{"formula": "NH4SnSO4F", "sg": "No. 14", "case": "(001) facet, top layer HO (out of HO2), then O, NS (out of NHS), H (out of NHS), O, 2 H, F, O (out of HO2), Sn, Sn, HO2, F, O, 2 H, O, NHS, NHS, O, 2 H, O, F, HO2 and Sn, from the bulk band edges", "xc": "r2SCAN+rVV10", "ionization energy [eV]": 7.31}
{"formula": "FeSbO2F2", "sg": "C2/c", "case": "(11-1) surface, ending in F over Sb, from the bulk band edges", "xc": "DFT-HSE06", "ionization energy [eV]": 6.71}
{"formula": "Sr4BiAsO", "sg": "I4mm", "case": "(110) surface, ending in half a plane of Sr over Sr2BiAsO, from the bulk band edges", "xc": "r2SCAN+rVV10", "ionization energy [eV]": 2.47}
{"formula": "ZrSe3", "sg": "P21/m", "case": "(10-1) surface, ending in Se over 2 Se, from the bulk band edges", "xc": "r2SCAN+rVV10", "ionization energy [eV]": 5.35}